First-principles data

BaSc₃(BO₃)₄ (No. 155) by r2SCAN => energy above the convex hull 48 meV atom⁻¹, cohesive energy 6.74 eV atom⁻¹
La₄IrAg₂ intermetallic (No. 12) by r2SCAN => energy above the convex hull 53 meV atom⁻¹, cohesive energy 4.48 eV atom⁻¹, total DOS at the Fermi energy 0.88 per eV per atom, γ_bare 14.42 mJ/(mol K²), density 7.33 g/cm3, formation energy per atom including spin-orbit coupling -0.391 eV atom⁻¹
ordered In₀.₅Ga₀.₅ (No. 12) by r2SCAN => energy above the convex hull 73 meV atom⁻¹
Ti₅Mn₄Sn intermetallic (No. 123) by r2SCAN => energy above the convex hull 84 meV atom⁻¹
Sm₃Ru intermetallic (No. 62) by r2SCAN => energy above the convex hull 0.0 meV atom⁻¹
MgPtIn4 (I4/mcm) by r2SCAN => energy above the convex hull 8 meV atom⁻¹
VAl2 (I41/amd) by r2SCAN => energy above the convex hull 92 meV atom⁻¹
Cr₃Pt₅ intermetallic (No. 65) by r2SCAN => energy above the convex hull 27 meV atom⁻¹
Y₆Pt₂AsSe₃ (No. 12) by r2SCAN => energy above the convex hull 43 meV atom⁻¹, cohesive energy 5.64 eV atom⁻¹, total DOS at the Fermi energy 0.25 per eV per atom, γ_bare 7.2 mJ/(mol K²), density 6.95 g/cm3, formation energy per atom including spin-orbit coupling -1.753 eV atom⁻¹
LuAsSe (No. 62) by r2SCAN => energy above the convex hull 14 meV atom⁻¹, total DOS at the Fermi energy 0.009 per eV per atom, γ_bare 0.06 mJ/(mol K²)
Na3Co2PdO6 (C2) by r²SCAN+U => energy above the convex hull 23 meV atom⁻¹, density 5.23 g/cm3
Ag₂In₈Sn intermetallic (No. 2) by r2SCAN => energy above the convex hull 57 meV atom⁻¹
In3Al (R-3m) by r2SCAN => energy above the convex hull 131 meV atom⁻¹
lanthanum nickel arsenide (La₂Ni₃As₄) (No. 115) by r2SCAN => energy above the convex hull 32 meV atom⁻¹
BiSbPo₃ (No. 160) by r²SCAN+rVV10 => energy above the convex hull 1 meV atom⁻¹
Rb2FeO4 (Pnma) by r²SCAN+U => energy above the convex hull 60 meV atom⁻¹